First-principles data

Calculations on CsS(101) covered by NaBr(110) with r²SCAN+rVV10 with HSE06 band edges yield a valence offset (film less substrate) of -1.30 eV and a conduction offset (film less substrate) of 1.33 eV.

Calculations on a film of RuSb2(110) on SrTiO3(110) with r²SCAN+rVV10 yield a work of separation of 0.584 J/m², a shortest distance across of 2.08 Å and an interface dipole of 0.520 eV.

Calculations on a VS2 contact to ML WSe2 with r²SCAN+rVV10 with HSE06 band edges (remark: this method failed a lab check: a barrier's change between two contacts, against spectra) yield an electron barrier of 1.75 eV and a hole barrier of 0.00296 eV.

Calculations on Ti4Pb4SrBa7O24 (P-43m) with HSE06 yield a computed band gap with spin-orbit coupling of 3.03 eV.

Calculations on a film of Cu(110) on BaZrO3(100), lattice match 3 with r²SCAN+rVV10 (remark: this method failed a lab check: work of separation) yield a work of separation of 1.30 J/m².

Calculations on a VSi2/ZnS(110) Schottky junction with r²SCAN yield an interface energy of 1.71 J/m².

With r²SCAN+rVV10 with HSE06 band edges, we obtain for LaRu2(111) deposited on NaCl(100), lattice match 2 (remark: this method failed a lab check: a barrier's change between two metals on one substrate) an electron barrier of 1.25 eV and a hole barrier of 5.44 eV.

Calculations on PbTiO3/K0.5Na0.5SbO3 on LSAT(001) with a dielectric-dependent hybrid + spin-orbit coupling (remark: this method failed a lab check: barrier for electrons) yield an electron barrier from the first layer into the second of -1.46 eV.